First-principles data

| Compound | Space group | Case | Method | Remark | Result | lab value |
|---|---|---|---|---|---|---|
| Chevrel-phase Mo3MgSe4 | P-1 | - | r2SCAN+rVV10 | - | net spin moment 0.00 Bohr magnetons per atom | - |
| BaIn2Te4 | Cccm | - | r2SCAN+rVV10 | - | bulk modulus 24 GPa | - |
| triclinic ThBi3Ge5BO18 | P1 | - | r2SCANh | - | net spin moment 0.00 Bohr magnetons per atom | - |
| SrPtO3 | R-3 | - | DFT (r2SCAN) | - | elongation of the equilibrium crystal habit 1; Wulff shape flatness 1.41; largest {hkl} Wulff area fraction 35 %; mean surface energy of the equilibrium morphology 0.88 J/m^2; formation energy of a 5 nm nanoparticle -1.516 eV per atom; Wulff shape sphericity Ψ 0.91 | - |
| SiTeS | P21/c | - | an optimally tuned hybrid (PBE-based, with a spin-orbit correction) | - | calculated E_g^dir − E_g (optimally tuned hybrid) 0.09 eV | - |
| triclinic Mg4Ti7O16B | P1 | - | r2SCAN+U | - | mean atomic volume 11.2 Å³/atom | - |
| NbVO2F6 | Cm | - | hybrid DFT (HSE06) | - | calculated bandgap energy 4.37 eV | - |
| T2-Al2MgC2 | - | - | DFT (r2SCAN) | - | bulk modulus 144 GPa | - |
| orthorhombic Sn2HfO6 | Pmma | - | hybrid DFT (HSE06) | - | mean atomic volume 12.2 Å³/atom | - |
| tetragonal ordered AcTe0.5Se0.5 | I4_1/amd | - | r2SCAN+rVV10 | - | γ (most stable face and termination) 0.57 J/m^2; WF of the most easily formed facet in its most stable termination 2.57 eV | - |
| hexagonal WHf3C4 | P6_3/mmc | - | DFT (r2SCAN) | - | net spin moment 0.00 Bohr magnetons per atom | - |
| monoclinic Hf22UMgO24N16 | Pm | gap: own, wavelength: 589, thickness: 500 | r2SCAN with independent particles and r2SCANh's gap, where absorption reaches 1 per μm | 0.44 eV above the gap | photon energy at which the absorption coefficient reaches 1 μm⁻¹ 3.07 eV | - |
| rhombohedral Cd4OHICl2F4 | R-3m | - | HSE06+D3 | - | calculated bandgap energy 2.36 eV | - |
| tetragonal MgLiSbO4 | I-42d | - | DFT (r2SCAN) | - | bulk modulus 119 GPa | - |
| monoclinic Al4Pt2Ir4NbTa5Sb2 | C2 | - | DFT (r2SCAN) | - | mean atomic volume 18.8 Å³/atom | - |
| orthorhombic IrMnO4 | Cmmm | - | DFT (r2SCAN) | - | maximum atomic magnetic moment μ_max 2.71 μ_B; J_s 0.40 T; absolute spin polarisation at the Fermi level 65 %; energy advantage of parallel spin alignment over the best alternative arrangement 17 meV per magnetic atom | - |
| tetragonal moly disilicide | - | (001) surface plane, sites: 2 | the study of adsorption in the RPA (on RPBE's orbitals and structures) | - | RPA site-preference energy of CO (top minus best other site) 0.03 eV | - |
| tetragonal VSr3O5 | P42_12 | - | hybrid DFT (HSE06) | - | calculated minimum direct band gap 2.61 eV | - |
| tetragonal PtSrGe2Si2O10 | P-42_1c | (110) surface plane | DFT (r2SCAN) | may be polar | specific surface energy 1.38 J/m^2 | - |
| monoclinic AlCo4Fe | C2/m | - | DFT (r2SCAN) | - | bulk modulus 180 GPa | - |
| orthorhombic In3Pd | Pnma | H interstitial (H_i) | DFT (r2SCAN) | - | binding energy E_b of one inserted H atom -0.71 eV; relaxation volume of one H interstitial 7.2 Å3; change in total magnetic moment of the cell on adding one H atom 0.00 μ_B | - |
| fluorite-type PtAl2 | Fm-3m | (211) surface | DFT (r2SCAN) | - | specific surface energy 1.63 J/m^2 | - |
| rocksaline WMgN2 | - | - | DFT (r2SCAN) | - | formation energy from the elements -1.07 eV per atom | - |
| triclinic Al3GaLi4Te4Se4 | P1 | start: r²SCAN | G₀W₀@r2SCAN | - | lowest direct QP gap from one-shot GW starting from r2SCAN 3.83 eV; r2SCAN-based G0W0 direct–fundamental gap difference 0.20 eV | - |
| tetragonal Zr2Te | P4/nmm | - | DFT (PBEsol) | - | bulk modulus 79 GPa | - |
| rhombohedral CaSrN | R-3m | (0001) surface plane | r2SCAN+rVV10 | - | specific surface energy 0.50 J/m^2 | - |
| LiBO2 | P21/c | - | DFT (r2SCAN) | - | bulk modulus 62 GPa | - |
| trigonal Hf3Sc2KB8O2 | P-3m1 | - | DFT (r2SCAN) | - | mean atomic volume 10.9 Å³/atom | - |
| orthorhombic boron nitride (BN) | Fmm2 | - | r2SCAN+rVV10 | - | formation energy from the elements -1.41 eV per atom | BN (phase not stated): formation enthalpy -252.4 kJ/mol (298 K) |
| tetragonal BiYO4 | I4_1/a | (112) surface plane, atoms: as cut | HSE06, as a correction to r2SCAN+rVV10 | - | ionization potential from the HSE06 hybrid functional 9.11 eV; E_vac − E_C (HSE06) 6.35 eV | - |
| tetragonal Ga5CoHf | P4/mmm | (113) surface plane, spin-paired calculation | DFT (r2SCAN) | - | specific surface energy 1.16 J/m^2 | - |
| monoclinic TaSb3O8 | Pc | - | DFT (r2SCAN) | - | net spin moment 0.00 Bohr magnetons per atom | - |